First-principles data

Calculations on CoRuIr₂O₈ (space group Cmmm, no. 65) with r2SCAN+U yield a Vzz(Ir) of -19.4 ×10²¹ V/m², a η of the EFG at Ir of 0.69, an Ir quadrupolar coupling magnitude of 383 MHz and a highest ν_NQR(Ir) of 206 MHz.
With r²SCAN, we obtain for ZrPd₆Au₅ (space group Cmmm, no. 65) a η of the EFG at Zr of 0.06.
Experiment gives Si (Fd-3m) a defect level below the conduction band of 170 meV (for Er, donor, Er-related defect, thermal activation energy of photocurrent, junction photocurrent spectroscopy). Calculations on substitutional Er (ErSi) in diamond cubic Si (space group Fd3̄m, no. 227) with r2SCAN with HSE06 band edges (remark: 4f levels left out) yield a transition level ε(+1/0) measured from the VBM of 0.41 eV, a transition level ε(+1/0) measured down from the CBM of 0.73 eV, a transition level ε(0/−1) measured from the VBM of 0.63 eV and a transition level ε(0/−1) measured down from the CBM of 0.51 eV.
Calculations on CuBr(110)/CuInS₂(110) with r2SCAN+rVV10 (remark: this method missed its lab check) yield an Ev(CuBr) - Ev(CuInS₂) of -0.22 eV and an Ec(CuBr) - Ec(CuInS₂) of 0.30 eV.
With r2SCAN+rVV10, we obtain for La₆RuCl₁₁ (space group C2/m, no. 12) a volume per atom of 28 Å³/atom.
Calculations on Zr₃Al₄C₆ (space group R3̄m, no. 166) with r2SCAN+SOC (remark: The undoped crystal's own electrons and holes change the coefficient by 10 μV/K or more up to 10²¹ per cm³ at 300 K, up to 10²¹ at 600 K and up to 10²¹ at 900 K, and the second set's often at heavier doping and lower temperature too. Those values hang on the overlap, and on giving electrons and holes the same relaxation time. r2SCAN can close a real gap. HSE06 gives these bands no gap) yield a thermoelectric power of the undoped crystal at 600 K of 4 μV K⁻¹.
With r2SCAN shifted to the HSE06 gap, we obtain for Lu₅Ru₂O₁₂ (space group C2/m, no. 12) a long-wavelength index of refraction of 2.46, a high-frequency dielectric constant ε∞ of 6.08, an index of refraction at 589 nm of 2.35, an optical birefringence (λ → ∞) of 0.501, a birefringence value (Δn) at λ = 589 nm of 0.658 and a photon energy at which the direct absorption coefficient reaches 1 μm⁻¹ of 1.48 eV.
Calculations on a C-on-N substitution (CN) in Ga₂₇As₂₆N (space group P1, no. 1) (Δμ at the growth limit of lowest defect ΔHf) with r2SCAN with HSE06 band edges yield a formation energy in the 0 charge state with the Fermi level at the valence band maximum of 0.48 eV and a formation energy in the -1 charge state with the Fermi level at the valence band maximum of 0.50 eV.
With r2SCAN+rVV10, we obtain for AlSb(110) grown on InF₃(101̄4) an interfacial dipole shift of -0.38 eV.
Calculations on LaMg₉Ag₃ (space group C2/m, no. 12) with r²SCAN yield a number of electrons per f.u. not assigned to any atom of 0.30.
With r2SCAN+rVV10, we obtain for 193Ir Mössbauer spectroscopy of Co₃IrSe₈ (space group C2/m, no. 12) an iridium quadrupole splitting Δ of 0.26 mm/s, a Vzz(Ir) of 1.54 ×10²¹ V/m² and a η of the EFG at Ir of 0.68.
Calculations on Ba6RhPd2Ag (space group R3) with r²SCAN yield a Vzz(Rh) of -6.40 ×10²¹ V/m², a η of the EFG at Rh of 0.00, a Vzz(Ag) of -9.02 ×10²¹ V/m² and a η of the EFG at Ag of 0.00.
Calculations on an As-on-Se substitution (AsSe) in Na₂PtSe₂ (space group Cmc2₁, no. 36) (4a site at (0, 0.22, 0.5)) with HSE06 yield a transition level ε(0/−1) measured from the VBM of 1.03 eV and a transition level ε(0/−1) measured down from the CBM of 0.80 eV.
With HSE06, we obtain for Mg₂ScI₆ (space group P1̄, no. 2) a calculated direct band gap of 1.57 eV.
Calculations on 197Au Mössbauer spectroscopy of NaAuThSe₃ (space group Cmcm, no. 63) with r2SCAN+rVV10 yield a gold quadrupole splitting Δ of -1.05 mm/s, a Vzz(Au) of -9.31 ×10²¹ V/m² and a η of the EFG at Au of 0.63.
With r²SCAN, we obtain for Ti₂MoAu₂ (space group Cmmm, no. 65) a Vzz(Au) of -28.4 ×10²¹ V/m², a η of the EFG at Au of 0.91, an Au quadrupolar coupling magnitude of 375 MHz and a highest ν_NQR(Au) of 212 MHz.
Calculations on InSb(110)/TlBr(110) with r2SCAN+rVV10 with HSE06 band edges (remark: this method missed its lab check) yield an Ec(InSb) - Ec(TlBr) of -0.01 eV.
Calculations on LaPtGa2 (space group Cmcm) with r²SCAN yield a Vzz(Pt) of 19.1 ×10²¹ V/m² and a η of the EFG at Pt of 0.75.
Calculations on BaSrOTe (space group P4/nmm, no. 129) with r2SCAN+SOC yield a S (undoped, τ ∝ 1/DOS, 900 K) of -1004 μV K⁻¹.
With r²SCAN, we obtain for Cu₄Au₂Al (space group Cmmm, no. 65) a Vzz(Au) of 17.3 ×10²¹ V/m², a η of the EFG at Au of 0.79, an Au quadrupolar coupling magnitude of 229 MHz and a highest ν_NQR(Au) of 126 MHz.
Calculations on 197Au Mössbauer spectroscopy of TaNb₂Au₂ (space group I4/mmm, no. 139) with r²SCAN yield a gold quadrupole splitting Δ of -0.91 mm/s, a Vzz(Au) of -8.53 ×10²¹ V/m² and a η of the EFG at Au of 0.00.
Calculations on Fe₂AuO (space group Ima2, no. 46) with r2SCAN+SOC yield a μ_orb of O (spins ∥ b) of 0.001 μ_B and a m_orb(O) for M ∥ c of 0.002 μ_B.
Calculations on CaCuN (space group P4₂/mmc, no. 131) with HSE06+SOC yield a relaxation-time-normalized electrical conductivity of the undoped crystal parallel to the a axis at 900 K of 0.0092 ×10¹⁸ per Ω m s and a σc/τ (undoped, 900 K) of 0.00079 ×10¹⁸ per Ω m s.
Calculations on Sc3Ir2Au (space group P4/mmm) with r²SCAN yield an Au quadrupolar coupling magnitude of 43.7 MHz and a highest ν_NQR(Au) of 21.8 MHz.